Task: estimate the vdW-DF2 result for zinc-blende GaP (F-43m) (at 1.5 GPa).
Answer: theoretical direct band gap 2.006 eV
When GaP (F-43m) at ambient pressure is measured, the smallest direct gap is 2.9 eV.